| formula | symmetry | system | method | nearest-neighbor H-B distance (charge state +1) [Å] | distance of the H atom from the lattice site, charge +1 [Å] | nearest-neighbor H-B distance (charge state 0) [Å] | distance of the H atom from the lattice site, charge 0 [Å] | nearest-neighbor H-N distance (charge state -2) [Å] | distance of the H atom from the lattice site, charge -2 [Å] |
|---|---|---|---|---|---|---|---|---|---|
| cubic BN | F-43m | H substitutional on N | DFT-r2SCAN | 1.24 | 0.46 | 1.11 | 0.67 | 1.05 | 1.93 |